Calculated properties

Crystal, Space group, Functional, Result
Zr₂O₉As₂, No. 12, r²SCAN, crystallographic density Dx 4.26 g/cc; energy above the convex hull of competing phases -18 meV/atom; E_coh 5.71 eV atom⁻¹
Cs2PdSb2, Cmcm, r2SCAN+rVV10, crystallographic density Dx 5.53 g/cc; energy above the convex hull of competing phases 159 meV/atom; E_coh 2.77 eV atom⁻¹; density of states at the Fermi level 0.85 per eV per atom
ReW₂La₂SrN₉, No. 2, r²SCAN, crystallographic density Dx 6.53 g/cc; energy above the convex hull of competing phases 30 meV/atom
CuMg6Ni11O18, P1, r2SCAN+U, crystallographic density Dx 5.73 g/cc; energy above the convex hull of competing phases 16 meV/atom
HgNa₂Te, No. 225, r2SCAN+rVV10, crystallographic density Dx 5.83 g/cc; energy above the convex hull of competing phases 64 meV/atom; E_coh 2.14 eV atom⁻¹
Ta35AgTe5Se5, I4, r2SCAN+rVV10, crystallographic density Dx 13.32 g/cc; energy above the convex hull of competing phases 49 meV/atom; E_coh 7.20 eV atom⁻¹; density of states at the Fermi level 0.64 per eV per atom
ordered SbTe₀.₅Se₁.₅, No. 11, r2SCAN+rVV10, crystallographic density Dx 5.77 g/cc; E_coh 2.89 eV atom⁻¹
Sn₃Pt₂Mg, No. 115, r²SCAN, crystallographic density Dx 9.86 g/cc; energy above the convex hull of competing phases -3 meV/atom; E_coh 4.42 eV atom⁻¹; density of states at the Fermi level 0.28 per eV per atom